DFT results

| crystal | symmetry | case | method | remark | overall reaction energy per atom removed [eV] |
|---|---|---|---|---|---|
| HfF4(100) with a single HfF4 unit added | - | reaction Hf* + 4 F* + 3 H(Me2amd)(g) → HfF(Me2amd)3(g) + 3 HF(g) (Me2amd = N,N'-dimethylacetamidinate) at the added Hf atom (originally bonded to 6 F), 1.52 nm² cell | HSE06-D3(BJ)//r²SCAN+rVV10 | r2SCAN+rVV10 missed its lab check on which materials etch | 2.82 |
| LaCl3(10-10) | - | reaction La* + 3 Cl* + 3 CH3OH(g) → La vacancy + La(OCH3)3(g) + 3 HCl(g) at a top La atom (originally bonded to 8 Cl), 1.96 nm² cell | rev-vdW-DF2//r²SCAN+rVV10 | r2SCAN+rVV10 missed its lab check on which materials etch | 6.05 |
| fluorinated monoclinic HfO2(-111), with 18.3 F per nm² | - | reaction Hf* + 4 F* + DME(g) → Hf vacancy + HfF4(DME)(g) (DME = 1,2-dimethoxyethane) at a top Hf atom (originally bonded to 6 F; already out on the surface, 6.3 Å from its lattice site), in a rebuilt form of the surface, 1.31 nm² cell | RPBE//r²SCAN+rVV10 | not checked against measurements; the surface has many rebuilt forms, and lower ones may exist; the surface is metastable, as it has a lower form | 0.41 |
| α-Al2O3(0001) slab with a fluorinated surface holding 10.2 F per nm² | - | reaction Al* + 3 F* + iPrOH(g) → Al vacancy + AlF2(OiPr)(g) + HF(g) at a top Al atom (originally bonded to 3 F and 3 O), in a rebuilt form of the surface, 1.37 nm² cell | r²SCAN+rVV10 | this method missed its lab check on which materials etch; the surface has many rebuilt forms, and lower ones may exist | 5.27 |
| amorphous ZrF4 | - | reaction Zr* + 4 F* + 3 Hacac(g) → Zr vacancy + ZrF(acac)3(g) + 3 HF(g) at a top Zr atom (originally bonded to 6 F), 1.39 nm² cell | ωB97M-V//r²SCAN+rVV10 | r2SCAN+rVV10 missed its lab check on which materials etch; one site of one small amorphous model | 2.56 |
| fluorinated rutile SnO2 (110) facet with 9.3 × 10¹⁴ F atoms/cm² | - | reaction Sn* + 4 F* + 2 NMe3(g) → Sn vacancy + SnF4(NMe3)2(g) at a top Sn atom (originally bonded to 5 O and 1 F), 1.29 nm² cell | RPBE//r²SCAN+rVV10 | not checked against measurements; sensitive to the slab's thickness | 1.17 |
| fluorinated (111)-oriented slab of bixbyite In2O3 with 3.4 × 10¹⁴ fluorine atoms per cm² | - | reaction In* + 3 F* + 2 Hdmae(g) → In vacancy + InF(dmae)2(g) + 2 HF(g) (dmae = 2-dimethylaminoethoxide) at a top In atom (originally bonded to 3 O and 3 F), 1.78 nm² cell | RPBE//r²SCAN+rVV10 | r2SCAN+rVV10 missed its lab check on which materials etch | 3.42 |
| (111)-oriented β-PbF2 surface | - | reaction Pb* + 2 F* + 2 HBr(g) → Pb vacancy + PbBr2(g) + 2 HF(g) at a top Pb atom (originally bonded to 7 F), 1.35 nm² cell | HSE06-D3(BJ)//r²SCAN+rVV10 | r2SCAN+rVV10 missed its lab check on which materials etch; may include a rearrangement of the surface; the vacancy's form may be peculiar to r2SCAN+rVV10 | 1.76 |
| bulk GaF3 | R-3c | etch reaction GaF3(s) + NMe3(g) → GaF3(NMe3)(g) | HSE06-D3(BJ)//r²SCAN+rVV10 | only r2SCAN+rVV10 has a lab check's verdict | 0.65 |
| bulk solid phase of CoO | Fm-3m | etch reaction CoO(s) + 2 CH3COOH(g) → Co(CH3COO)2(g) + H2O(g) | r²SCAN+rVV10 | another spin state is close in energy | 1.01 |
| SnF4(001) | - | reaction Sn* + 4 F* + 3 HCOOH(g) → Sn vacancy + SnF(HCOO)3(g) + 3 HF(g) at a top Sn atom (originally bonded to 6 F), 1.65 nm² cell | HSE06-D3(BJ)//r²SCAN+rVV10 | r2SCAN+rVV10 missed its lab check on which materials etch | 3.62 |
| α-AlF3(01-12) at its sixfold site | - | reaction Al* + 3 F* + CH3COOH(g) → Al vacancy + AlF2(CH3COO)(g) + HF(g) at a top Al atom (originally bonded to 6 F), 1.92 nm² cell | rev-vdW-DF2//r²SCAN+rVV10 | r2SCAN+rVV10 missed its lab check on which materials etch | 4.41 |
| MgF2(110) | - | reaction Mg* + 2 F* + 2 Hacnac(g) → Mg vacancy + Mg(acnac)2(g) + 2 HF(g) (acnac = 4-iminopent-2-en-2-olate) at a top Mg atom (originally bonded to 5 F), 1.58 nm² cell | rev-vdW-DF2//r²SCAN+rVV10 | r2SCAN+rVV10 missed its lab check on which materials etch | 4.68 |
| CdF2(111) | - | reaction Cd* + 2 F* + Zn(C2H5)2(g) → Cd vacancy + CdF(C2H5)(g) + ZnF(C2H5)(g) at a top Cd atom (originally bonded to 7 F), 1.50 nm² cell | r²SCAN+rVV10 | this method missed its lab check on which materials etch | 4.01 |
| SrF2(111) | - | reaction Sr* + 2 F* + 2 SiBr4(g) → Sr vacancy + SrBr2(g) + 2 SiFBr3(g) at a top Sr atom (originally bonded to 7 F), 1.29 nm² cell | HSE06-D3(BJ)//r²SCAN+rVV10 | r2SCAN+rVV10 missed its lab check on which materials etch | 4.88 |
| CoCl2(10-14) with a single CoCl2 unit added | - | reaction Co* + 2 Cl* + 2 H2(g) → CoH2(g) + 2 HCl(g) at the added Co atom (originally bonded to 4 Cl), 1.49 nm² cell | rev-vdW-DF2//r²SCAN+rVV10 | r2SCAN+rVV10 missed its lab check on which materials etch | 4.53 |